1. orthorhombic Ca2MgSe3(100) in Immm, #71, t_film = 4.0 Å: r2SCAN+D3(BJ)-ATM ionization potential 5.14 eV
2. NiSe2, sheet: HSE ionization potential 5.12 eV
3. rhombohedral Bi2PoSe2 in R3m, #160, sheet, 2 layers thick: vdW-DF-C09 (remark: doubtful) ionization potential 6.09 eV
4. LiCrGe2O6 in C2/c, (001) surface, 10.2 Å film: BEEF-vdW ionization potential 5.95 eV
5. monoclinic AgCdInSe3(010) in Cm, #8, t_film = 6.4 Å: vdW-DF3-opt2 ionization potential 5.63 eV
6. monoclinic Sn4SSe7 in Cm, #8, sheet, 2 layers thick: HSE03 (remark: doubtful) ionization potential 6.39 eV
7. monoclinic MgB2F8 in C2/m, #12, sheet, 2 layers thick: PBEsol+D3(BJ) ionization potential 10.41 eV
8. Cs2SrSn2Se4 in C2/m, (010) surface, 6.3 Å film: SG4 (remark: doubtful: the cells may differ in a second way, such as a distortion that only some of them made, so their differences needn't come from the stated change) ionization potential 4.11 eV
9. tetragonal Hf2Pt2InSb(110) in I-42d, #122, t_film = 4.5 Å: GGA-PBEsol ionization potential 4.17 eV
10. tetragonal Na2TlNbO4(100) in I-42m, #121, t_film = 14.7 Å: GGA-PBEsol ionization potential 6.15 eV
11. Na2Fe2OSe2 in I4/mmm, (100) surface, 4.0 Å film: HSE ionization potential 4.19 eV
12. monoclinic BiSb3Se4Te2 in Cm, #8, sheet, 3 layers thick: rev-vdW-DF2 ionization potential 5.45 eV